Compound, System, Method, Remark, Result
gaseous AsMe2(tBu), name: (tert-butyl)dimethylarsine, G0W0@ωB97X-D3(BJ)//ωB97X-D3(BJ), not checked against measurements, "electron binding energy of occupied level 14, numbered downward from the highest with degenerate levels taken together 22.2 eV; electron binding energy of occupied level 15, numbered downward from the highest with degenerate levels taken together 23.0 eV; electron binding energy of occupied level 16, numbered downward from the highest with degenerate levels taken together 25.4 eV"
gaseous PMe2(tBu), name: (tert-butyl)dimethylphosphine, G0W0@ωB97X-D3(BJ)//ωB97X-D3(BJ), not checked against measurements, "electron binding energy of occupied level 14, numbered downward from the highest with degenerate levels taken together 22.3 eV; electron binding energy of occupied level 15, numbered downward from the highest with degenerate levels taken together 23.4 eV; electron binding energy of occupied level 16, numbered downward from the highest with degenerate levels taken together 25.5 eV"
gaseous Al(Me-amd), "name: (N,N'-dimethylacetamidinato)aluminium", G0W0@ωB97X-D3(BJ)//ωB97X-D3(BJ), not checked against measurements, "electron binding energy of occupied level 14, numbered downward from the highest with degenerate levels taken together 21.4 eV; electron binding energy of occupied level 15, numbered downward from the highest with degenerate levels taken together 23.3 eV; electron binding energy of occupied level 16, numbered downward from the highest with degenerate levels taken together 24.1 eV; electron binding energy of occupied level 17, numbered downward from the highest with degenerate levels taken together 26.7 eV; electron binding energy of occupied level 18, numbered downward from the highest with degenerate levels taken together 29.5 eV"